Simulation summary

V_Y (q = 0) in YCuIn5 (P4/mmm, tetragonal) (28-atom supercell, referenced to the pure elements) was studied in DFT (r2SCAN) (remark: doubtful), where its formation enthalpy equals 2.1 eV.